Simulation summary

Formula  System  Functional  Remark  Result
magnesium–potassium neutral-atom pair in isolation  lowest electronic state found, relative to the separate atoms  scalar-relativistic r2SCAN  not checked against measurements  interatomic potential at 0.9 Å 101.1 eV; interatomic potential at 1 Å 72.78 eV; interatomic potential at 1.1 Å 51.55 eV; interatomic potential at 1.2 Å 36.09 eV; interatomic potential at 1.3 Å 25.29 eV; interatomic potential at 1.4 Å 17.94 eV
magnesium–rhenium neutral-atom pair in isolation  lowest electronic state found, relative to the separate atoms  scalar-relativistic MP2  not checked against measurements; lacks spin-orbit coupling, which matters here  interatomic potential at 1 Å 109.4 eV; interatomic potential at 1.1 Å 71.44 eV; interatomic potential at 1.2 Å 46.76 eV; interatomic potential at 1.3 Å 31.32 eV; interatomic potential at 1.4 Å 21.61 eV; interatomic potential at 1.5 Å 14.83 eV
tin–osmium neutral-atom pair in isolation  lowest electronic state found, relative to the separate atoms  scalar-relativistic LDA  not checked against measurements; lacks spin-orbit coupling, which matters here  interatomic potential at 1.1 Å 183.8 eV; interatomic potential at 1.2 Å 117.6 eV; interatomic potential at 1.3 Å 75.04 eV; interatomic potential at 1.4 Å 47.64 eV; interatomic potential at 1.5 Å 29.99 eV; interatomic potential at 1.6 Å 18.02 eV
an isolated pair of neutral Ag and Ba atoms  lowest electronic state found, relative to the separate atoms  scalar-relativistic ωB97M-V  not checked against measurements  interatomic potential at 0.8 Å 720.0 eV; interatomic potential at 0.9 Å 453.3 eV; interatomic potential at 1 Å 284.1 eV; interatomic potential at 1.1 Å 179.2 eV; interatomic potential at 1.2 Å 114.8 eV; interatomic potential at 1.3 Å 74.78 eV
silver–antimony neutral-atom pair in isolation  lowest electronic state found, relative to the separate atoms  scalar-relativistic PBE0  not checked against measurements  interatomic potential at 2.4 Å -1.398 eV
an isolated pair of neutral Li and Mg atoms  lowest electronic state found, relative to the separate atoms  scalar-relativistic CCSD(T)  not checked against measurements  interatomic potential at 2 Å 1.328 eV; interatomic potential at 2.2 Å 0.641 eV; interatomic potential at 2.4 Å 0.230 eV; interatomic potential at 2.6 Å 0.005 eV
carbon–tantalum neutral-atom pair in isolation  lowest electronic state found, relative to the separate atoms  scalar-relativistic CCSD(T)  not checked against measurements; lacks spin-orbit coupling, which matters here  interatomic potential at 0.8 Å 121.1 eV; interatomic potential at 0.9 Å 69.96 eV; interatomic potential at 1 Å 39.66 eV; interatomic potential at 1.1 Å 21.10 eV; interatomic potential at 1.2 Å 9.819 eV; interatomic potential at 1.3 Å 2.956 eV
phosphorus–rubidium neutral-atom pair in isolation  lowest electronic state found, relative to the separate atoms  scalar-relativistic r2SCAN  not checked against measurements  interatomic potential at 1.1 Å 78.88 eV; interatomic potential at 1.2 Å 52.39 eV; interatomic potential at 1.3 Å 34.66 eV; interatomic potential at 1.4 Å 22.95 eV; interatomic potential at 1.5 Å 15.26 eV; interatomic potential at 1.6 Å 10.21 eV
barium–platinum neutral-atom pair in isolation  lowest electronic state found, relative to the separate atoms  scalar-relativistic LDA  not checked against measurements; lacks spin-orbit coupling, which matters here  interatomic potential at 1.2 Å 127.6 eV; interatomic potential at 1.3 Å 78.80 eV; interatomic potential at 1.4 Å 47.86 eV; interatomic potential at 1.5 Å 28.01 eV; interatomic potential at 1.6 Å 15.18 eV; interatomic potential at 1.8 Å 1.608 eV
molybdenum–antimony neutral-atom pair in isolation  lowest electronic state found, relative to the separate atoms  scalar-relativistic MP2  not checked against measurements  interatomic potential at 0.35 Å 8415.3 eV; interatomic potential at 0.4 Å 5774.0 eV; interatomic potential at 0.45 Å 4142.5 eV; interatomic potential at 0.5 Å 3077.5 eV; interatomic potential at 0.6 Å 1770.5 eV; interatomic potential at 0.7 Å 1026.6 eV
vanadium–cadmium neutral-atom pair in isolation  lowest electronic state found, relative to the separate atoms  scalar-relativistic Hartree-Fock  not checked against measurements  interatomic potential at 1.2 Å 66.54 eV; interatomic potential at 1.3 Å 45.93 eV; interatomic potential at 1.4 Å 32.04 eV; interatomic potential at 1.5 Å 22.35 eV; interatomic potential at 1.6 Å 15.82 eV; interatomic potential at 1.8 Å 8.291 eV
nitrogen–potassium neutral-atom pair in isolation  lowest electronic state found, relative to the separate atoms  scalar-relativistic PBE0  not checked against measurements  interatomic potential at 0.8 Å 71.50 eV; interatomic potential at 0.9 Å 40.86 eV; interatomic potential at 1 Å 23.78 eV; interatomic potential at 1.1 Å 14.30 eV; interatomic potential at 1.2 Å 9.006 eV; interatomic potential at 1.3 Å 5.972 eV
helium–vanadium neutral-atom pair in isolation  lowest electronic state found, relative to the separate atoms  scalar-relativistic MP2  not checked against measurements  interatomic potential at 1.3 Å 3.105 eV; interatomic potential at 1.4 Å 1.913 eV; interatomic potential at 1.5 Å 1.193 eV; interatomic potential at 1.6 Å 0.767 eV; interatomic potential at 1.8 Å 0.374 eV; interatomic potential at 2 Å 0.237 eV
iron–bromine neutral-atom pair in isolation  lowest electronic state found, relative to the separate atoms  scalar-relativistic PBE0  not checked against measurements  interatomic potential at 1.2 Å 41.44 eV; interatomic potential at 1.3 Å 25.43 eV; interatomic potential at 1.4 Å 15.11 eV; interatomic potential at 1.5 Å 8.348 eV; interatomic potential at 1.6 Å 3.914 eV; interatomic potential at 1.8 Å -0.801 eV
an isolated pair of neutral Ru and Re atoms  lowest electronic state found, relative to the separate atoms  scalar-relativistic Hartree-Fock  not checked against measurements  interatomic potential at 0.35 Å 10954.2 eV; interatomic potential at 0.4 Å 7498.5 eV; interatomic potential at 0.45 Å 5206.6 eV; interatomic potential at 0.5 Å 3670.2 eV; interatomic potential at 0.6 Å 1967.9 eV; interatomic potential at 0.7 Å 1126.6 eV
an isolated pair of neutral C and V atoms  lowest electronic state found, relative to the separate atoms  scalar-relativistic Hartree-Fock  not checked against measurements  interatomic potential at 0.35 Å 863.0 eV; interatomic potential at 0.4 Å 623.0 eV; interatomic potential at 0.45 Å 462.4 eV; interatomic potential at 0.5 Å 347.0 eV; interatomic potential at 0.6 Å 192.8 eV; interatomic potential at 0.7 Å 106.6 eV
an isolated pair of neutral O and Ne atoms  lowest electronic state found, relative to the separate atoms  scalar-relativistic Hartree-Fock  not checked against measurements  interatomic potential at 0.3 Å 864.0 eV; interatomic potential at 0.35 Å 601.6 eV; interatomic potential at 0.4 Å 424.2 eV; interatomic potential at 0.45 Å 303.0 eV; interatomic potential at 0.5 Å 219.8 eV; interatomic potential at 0.6 Å 119.1 eV
magnesium–rhodium neutral-atom pair in isolation  lowest electronic state found, relative to the separate atoms  scalar-relativistic r2SCAN  not checked against measurements  interatomic potential at 1.1 Å 56.56 eV; interatomic potential at 1.2 Å 35.51 eV; interatomic potential at 1.3 Å 22.28 eV; interatomic potential at 1.4 Å 14.01 eV; interatomic potential at 1.5 Å 8.826 eV; interatomic potential at 1.6 Å 5.208 eV
krypton–mercury neutral-atom pair in isolation  lowest electronic state found, relative to the separate atoms  scalar-relativistic MP2  not checked against measurements  interatomic potential at 1.1 Å 162.3 eV; interatomic potential at 1.2 Å 106.6 eV; interatomic potential at 1.3 Å 71.37 eV; interatomic potential at 1.4 Å 48.52 eV; interatomic potential at 1.5 Å 33.40 eV; interatomic potential at 1.6 Å 23.24 eV
copper–zirconium neutral-atom pair in isolation  lowest electronic state found, relative to the separate atoms  scalar-relativistic r2SCAN  not checked against measurements; r2SCAN's free Zr atom has a configuration that isn't the lowest in CCSD(T)  interatomic potential at 0.9 Å 185.7 eV; interatomic potential at 1 Å 114.0 eV; interatomic potential at 1.1 Å 70.90 eV; interatomic potential at 1.2 Å 44.07 eV; interatomic potential at 1.3 Å 27.22 eV; interatomic potential at 1.4 Å 16.64 eV
an isolated pair of neutral He and Zr atoms  lowest electronic state found, relative to the separate atoms  scalar-relativistic ωB97M-V  not checked against measurements  interatomic potential at 1.3 Å 5.782 eV; interatomic potential at 1.4 Å 3.701 eV; interatomic potential at 1.5 Å 2.368 eV; interatomic potential at 1.6 Å 1.533 eV; interatomic potential at 1.8 Å 0.720 eV; interatomic potential at 2 Å 0.442 eV
rhodium–lead neutral-atom pair in isolation  lowest electronic state found, relative to the separate atoms  scalar-relativistic r2SCAN  not checked against measurements; lacks spin-orbit coupling, which matters here  interatomic potential at 1.1 Å 198.9 eV; interatomic potential at 1.2 Å 129.6 eV; interatomic potential at 1.3 Å 84.78 eV; interatomic potential at 1.4 Å 54.63 eV; interatomic potential at 1.5 Å 34.27 eV; interatomic potential at 1.6 Å 20.86 eV
rhenium–mercury neutral-atom pair in isolation  lowest electronic state found, relative to the separate atoms  scalar-relativistic LDA  not checked against measurements  interatomic potential at 0.45 Å 7861.7 eV; interatomic potential at 0.5 Å 5476.8 eV; interatomic potential at 0.6 Å 2808.5 eV; interatomic potential at 0.7 Å 1556.2 eV; interatomic potential at 0.8 Å 900.2 eV; interatomic potential at 0.9 Å 537.7 eV
niobium–palladium neutral-atom pair in isolation  lowest electronic state found, relative to the separate atoms  scalar-relativistic ωB97M-V  not checked against measurements  interatomic potential at 2.2 Å -1.661 eV
an isolated pair of neutral C and Co atoms  lowest electronic state found, relative to the separate atoms  scalar-relativistic r2SCAN  not checked against measurements; r2SCAN's free Co atom has a configuration that isn't the lowest in CCSD(T)  interatomic potential at 0.6 Å 177.9 eV; interatomic potential at 0.7 Å 91.41 eV; interatomic potential at 0.8 Å 47.43 eV; interatomic potential at 0.9 Å 24.32 eV; interatomic potential at 1 Å 11.54 eV; interatomic potential at 1.1 Å 4.166 eV
an isolated pair of neutral O and Pd atoms  lowest electronic state found, relative to the separate atoms  scalar-relativistic ωB97M-V  not checked against measurements  interatomic potential at 0.2 Å 6997.8 eV; interatomic potential at 0.25 Å 4350.4 eV; interatomic potential at 0.3 Å 2833.5 eV; interatomic potential at 0.35 Å 1932.8 eV; interatomic potential at 0.4 Å 1374.1 eV; interatomic potential at 0.45 Å 1005.5 eV
lithium–chromium neutral-atom pair in isolation  lowest electronic state found, relative to the separate atoms  scalar-relativistic LDA  not checked against measurements  interatomic potential at 1.3 Å 4.999 eV; interatomic potential at 1.4 Å 3.370 eV; interatomic potential at 1.5 Å 2.204 eV; interatomic potential at 1.6 Å 1.318 eV; interatomic potential at 1.8 Å 0.088 eV; interatomic potential at 2 Å -0.638 eV
manganese–molybdenum neutral-atom pair in isolation  lowest electronic state found, relative to the separate atoms  scalar-relativistic MP2  not checked against measurements; less sure, as one determinant describes the pair poorly; far from CCSD(T), as second order isn't enough  interatomic potential at 1.6 Å -4.285 eV
chlorine–thallium neutral-atom pair in isolation  lowest electronic state found, relative to the separate atoms  scalar-relativistic r2SCAN  not checked against measurements  interatomic potential at 0.3 Å 8035.7 eV; interatomic potential at 0.35 Å 5423.9 eV; interatomic potential at 0.4 Å 3772.3 eV; interatomic potential at 0.45 Å 2683.0 eV; interatomic potential at 0.5 Å 1955.4 eV; interatomic potential at 0.6 Å 1110.2 eV
scandium–antimony neutral-atom pair in isolation  lowest electronic state found, relative to the separate atoms  scalar-relativistic r2SCAN  not checked against measurements  interatomic potential at 0.25 Å 10957.0 eV; interatomic potential at 0.3 Å 7128.3 eV; interatomic potential at 0.35 Å 4805.8 eV; interatomic potential at 0.4 Å 3372.8 eV; interatomic potential at 0.45 Å 2448.8 eV; interatomic potential at 0.5 Å 1830.4 eV
vanadium–ruthenium neutral-atom pair in isolation  lowest electronic state found, relative to the separate atoms  scalar-relativistic CCSD(T)  not checked against measurements  interatomic potential at 0.3 Å 6844.0 eV; interatomic potential at 0.35 Å 4572.2 eV; interatomic potential at 0.4 Å 3188.5 eV; interatomic potential at 0.45 Å 2291.0 eV; interatomic potential at 0.5 Å 1682.4 eV; interatomic potential at 0.6 Å 955.3 eV
zirconium–tantalum neutral-atom pair in isolation  lowest electronic state found, relative to the separate atoms  scalar-relativistic ωB97M-V  not checked against measurements  interatomic potential at 0.35 Å 9828.2 eV; interatomic potential at 0.4 Å 6741.8 eV; interatomic potential at 0.45 Å 4737.8 eV; interatomic potential at 0.5 Å 3349.1 eV; interatomic potential at 0.6 Å 1751.4 eV; interatomic potential at 0.7 Å 993.5 eV